Crystal, Space group, System, Theory, Remark, Result
HfFeCoGa, F4̄3m, "Ge atom occupying a Ga lattice site (Ge_{Ga}), 1 out of 8", HSE, -, substitution energy E_sub 0.79 eV
BaCuAs, P213, "(001) surface, 9.9 Å film", HSEsol, -, calculated min. direct gap 1.693 eV
YGaAl₂, P4/mmm, "Tl atom occupying an Al lattice site (Tl_{Al}), 1 out of 16", LDA, doubtful: it includes the strain energy of another functional's geometry, substitution energy E_sub 0.51 eV
6R-TaSe₂, -, -, optPBE-vdW, -, electronic DOS in a window of about ±0.4 eV centered on the Fermi energy 0.579 states/eV per atom
Bi₂Sb₄SeTe₈, C2/m, "isolated sheet, 1-layer-thick film", HSEsol, -, calculated min. direct gap 1.309 eV; harmonic mean of the directional hole effective masses 0.405 m_e
3R-NbSe₂, R3m, "S atom occupying a Se lattice site (S_{Se}) (site 1 of 2), 1 out of 32", rVV10, -, substitution energy E_sub -0.61 eV
Cs₄LiAg₃Ti₂Te₈, C2, -, r²SCAN, -, harmonic mean of the directional hole effective masses 0.813 m_e
Ba3MgY3Se8, R-3m, -, r²SCAN, -, unit-cell parameter a 8.384 angstrom; c lattice constant 22.40 angstrom
YTi₂S₄I(1 0 1) slab, P4/mmm, 4.1 Å slab, r²SCAN, -, work function φ 4.54 eV
Mg₃Zn₄O₇, C2/m, "neutral Zn vacancy defect (Vac_{Zn}) (site 1 of 2), supercell size: 42 atoms", r²SCAN, -, average outward displacement of the defect's nearest neighbors 0.138 angstrom; largest host-atom relaxation distance 0.195 angstrom
Nb₂Co₃Al, P6₃/mmc, -, MACE-MPA-0 (machine-learned potential), -, bulk modulus K 199 GPa
FeVO₄, I4̄m2, "Cl atom occupying an O lattice site (Cl_{O}), 1 out of 16", MS1, -, total spin magnetic moment of the cell 0.998 Bohr magnetons; maximum local spin moment 3.956 Bohr magnetons
Ti6VSb2, P-62m, "Sn substituting for Sb, 1 in 6", r²SCAN, -, electronic DOS in a window of about ±0.4 eV centered on the Fermi energy 0.964 states/eV per atom
K₂RuCl₄Br₂(1 0 1) slab, I4/mmm, 11.4 Å slab, r²SCAN, -, ⟨d_NN⟩ 2.582 angstrom; height difference between the highest and lowest nuclei in the film 9.131 angstrom; closest atom–atom distance 2.329 angstrom
CaPS₃, -, "neutral P vacancy defect (Vac_{P}) in a sheet, supercell size: 40 atoms", GGA-PBEsol, doubtful, valence band maximum below the vacuum level 4.41 eV
Pt2In3, P-3m1, "Mo substituting for In (6-fold site), 1 in 18", r²SCAN+D3(BJ), doubtful: it includes the strain energy of another functional's geometry, substitution energy E_sub 2.41 eV
YFePdSi₂, I4̄m2, "neutral native Fe interstitial (Feᵢ), supercell size: 25 atoms", GGA-PBEsol, -, electronic DOS in a window of about ±0.4 eV centered on the Fermi energy 0.635 states/eV per atom
LaPd2F8, C2/m, "Ni substituting for Pd, 1 in 6", GGA-PBEsol, -, maximum local spin moment 1.740 Bohr magnetons
Ta₄Nb₅(1 0 0) slab, I4/mmm, 19.7 Å slab, r²SCAN+SOC, -, work function φ 3.60 eV
InVSe₂, P6̄m2, -, PET-OMAD-S (machine-learned potential), -, lowest zone-center optical phonon frequency (negative if imaginary) 11.74 cm^-1
HgZn₄S₃Se₂(1 0 0) slab, Imm2, 7.9 Å slab, HISS+SOC, doubtful: it includes the strain energy of another functional's geometry, γ_surf 0.40 J/m²
In3GaPSb3, R3m, "(11-20) surface, 6.6 Å film", HISS, -, electron affinity χ 4.38 eV
Ga₂Se₂Te, I4₁md, "Ge atom occupying a Se lattice site (Ge_{Se}), 1 out of 16", LDA, -, calculated largest energy gap near the Fermi level 1.524 eV; calculated E_LUMO − E_HOMO 1.524 eV
NiAs-type IrSn(0 1 0) slab, P6₃/mmc, 10.3 Å slab, GGA-PBEsol, -, work function φ 4.47 eV